Calculated properties

[DFT-r2SCAN] ScTaMnCo3 (R3m): net spin moment = 0.91 Bohr magnetons per atom
[DFT-HSE06] CdZnO2 (I-42d): theoretical smallest direct band-gap energy Eg,dir = 1.48 eV, bandgap calculated with spin–orbit coupling (SOC) = 1.47 eV, density ρ = 6.25 g/cm3, energy above the lowest-energy combination of other phases = 30 meV/atom
[DFT-r2SCAN] (20-21)-oriented ReCo surface (P-6m2): surface formation energy = 3.09 J/m^2
[DFT-r2SCAN] In2GaAlO6 (Cm): E_form = -2.25 eV atom⁻¹